Mg2Cd2HgTe5 [Imm2] was studied in DFT-PBEsol (remark: without LO-TO splitting), where its maximum zone-center phonon frequency (no LO-TO splitting) equals 250 cm-1.

Ba2AuN [R-3m] was studied in DFT (r2SCAN), where its average volume per atom equals 28.2 A^3/atom.

As substituting for V in alpha-V2O5 [Pmmn] (6.25% As) was studied in hybrid DFT (HSE06) (remark: doubtful: it relaxed to a cell whose proportions differ from the given one's by over 8%), where its computed largest E_g near the Fermi energy equals 3.060 eV and its computed electronic gap between occupied and empty levels equals 3.060 eV. Experiment gives undoped V2O5 (Pmmn) a band gap of 2.2 eV.

The (101) surface of Sc3Ru2Al [P4/mmm] (12.3 Å film) was studied in r²SCAN+SOC, where its density of electronic states g(E) within roughly 0.2 eV on either side of the Fermi level equals 0.627 states/eV per atom.

Within MS-B86bl, the (10-10) surface of HfN [P63/mmc] (10.8 Å film) (remark: doubtful: it includes the strain energy of another functional's geometry) is found to have a γ_surf of 2.10 J m⁻².

Within DFT-PBEsol, the point defect Cd_Al in TiFe2Al [P4/mmm] (25% Cd) (remark: doubtful: the average over energy may be far from the value at the Fermi level itself, and can even change the other way) is found to have a spin polarisation of the electronic states near the Fermi level of -49.30 %.

The point defect V_Sb^0 in La5Si2Sb [Fmmm] (32-atom cell, from the pure elements) was studied in DFT-PBEsol, where its defect formation energy equals 3.76 eV.

Within DFT (r2SCAN), the AlCu (010) surface [P21/m] (6.0 Å film) is found to have an average distance from each atom to its closest neighbor of 2.484 Å, a vertical distance between the film's topmost and bottommost nuclei of 4.059 Å and a smallest interatomic separation of 2.447 Å.

Within HISS, Ta4NbGe3 [I4/mcm] is found to have a density of electronic states g(E) within roughly 0.4 eV on either side of the Fermi level of 0.374 states/eV per atom.

The (100) surface of V5W2Cr [I4/mmm] (6.3 Å film) was studied in DFT (r2SCAN), where its computed band gap E_g equals 0.00 eV.

Within MS0, the In5GaP6 (100) surface [C2] (6.2 Å film) is found to have an E_vac − E_VBM of 5.40 eV.

Within DFT (LDA), beta-WB is found to have a computed band gap E_g of 0.00 eV. Experimentally, WB (Cmcm) has a band gap of 0 eV (β, orthorhombic Bf CrB-type, metallic, no gap).

The point defect Sn_P (site 3 of 3) in Ga6Al2N5P3 [Cm] (1 in 6) was studied in DFT-PBEsol, where its density of electronic states g(E) within roughly 0.4 eV on either side of the Fermi level equals 0.083 states/eV per atom.

Within MACE-MPA-0 (machine-learned potential), the Nb2CrFe3 (10-10) surface [P63/mmc] (4.2 Å film) is found to have a γ_surf of 2.39 J m⁻².

A slab model of the (110) surface of SnSe (about 8 Å thick, with S for the outermost Se) was studied in DFT-PBEsol, where its computed band gap E_g equals 0.66 eV.

A neutral V-on-W antisite in W2VSnS8 [Imm2] (24-atom cell, from the pure elements) was studied in DFT (r2SCAN) (remark: doubtful: it includes the strain energy of another functional's geometry), where its defect formation energy equals -0.25 eV.

Within vdW-DF-cx, the Mg3PtPd2 (110) surface [P4/mmm] (12.7 Å film) (remark: doubtful: it includes the strain energy of another functional's geometry) is found to have a γ_surf of 1.56 J m⁻².

Within hybrid DFT (HSE06), the (010) surface of Sr2ScNbO6 [P21/c] (11.4 Å film) is found to have a computed band gap E_g of 4.48 eV.

Within DFT (LDA), Ru6NiAl7 [R-3] is found to have a density of electronic states g(E) within roughly 0.4 eV on either side of the Fermi level of 0.694 states/eV per atom.

Ba5Ag2Sn [Fmmm] was studied in DFT (r2SCAN), where its density of electronic states g(E) within roughly 0.4 eV on either side of the Fermi level equals 0.882 states/eV per atom.

Within DFT (r2SCAN), the point defect Pd_Cu in CuO [P42/mmc] (12.5% Pd) is found to have a unit-cell parameter a of 2.917 Å, a c lattice constant of 5.152 Å, an average distance from the dopant site to its 4 nearest neighbors of 2.020 Å and a ΔV_atom/V_atom of 2.123 %.

ordered ZrS0.5Se1.5 [Pmn21] was studied in PET-MAD-S 1.6+D3(BJ) (machine-learned potential) (remark: without LO-TO splitting), where its maximum zone-center phonon frequency (no LO-TO splitting) equals 308 cm-1.

Within DFT-PBEsol, ordered Hf0.4Zr0.6C [C2/m] is found to have a Debye temperature Θ_D from the average sound velocity of 624.2 K.

Within optB88-vdW, the point defect V_Cd^0 (site 1 of 2) in ordered Mg0.25Cd0.5Zn0.25S [R3m] (32-atom cell, from the pure elements) (remark: doubtful: it includes the strain energy of another functional's geometry) is found to have a defect formation energy of 3.72 eV.

A slab model of the (001) surface of Sc3GeS2 (about 11 Å thick ({110} on the underlying cubic axes), with Al for the outermost Sc) was studied in hybrid DFT (HSE06), where its work function equals 4.49 eV.

Within DFT (LDA), a neutral H interstitial in PbTi2SnO6 [Amm2] (30-atom cell) (remark: doubtful) is found to have a total spin magnetic moment of the cell of 0.000 μ_B and a largest local spin magnetic moment μ_spin of 0.000 μ_B.

Within AM05, Re substituting for Mo in TaMoNiAl [F-43m] (25% Re) (remark: doubtful: the average over energy may be far from the value at the Fermi level itself, and can even change the other way) is found to have a density of electronic states g(E) within roughly 0.4 eV on either side of the Fermi level of 0.628 states/eV per atom.

Rh substituting for Ga (site 1 of 2) in beta-Ga2Se3 [Cc] (8.33% Rh) was studied in hybrid DFT (HSE06) (remark: doubtful), where its computed largest E_g near the Fermi energy equals 0.905 eV. Experimentally, undoped Ga2Se3 (β, Cc) has a band gap of 1.98 eV (300 K, indirect, optical absorption).

Ag3Cu3Pt [Cmcm] was studied in DFT-PBEsol, where its formation energy per atom equals -0.02 eV per atom.

Within hybrid DFT (HSE06), CaZnAl [Imm2] is found to have a computed band gap E_g of 0.00 eV.

Cs2NiBrCl5 [I4mm] was studied in DFT (LDA), where its shear modulus (VRH average) equals 8.97 GPa, its isotropic Young's modulus in the Voigt–Reuss–Hill (VRH) scheme equals 23.18 GPa, its elastic constant C11 equals 32.67 GPa and its elastic constant C12 equals 9.89 GPa.

the KAlS2 (001) surface [C2/c] (10.1 Å film) was studied in hybrid DFT (HSE06), where its electron affinity equals 2.11 eV.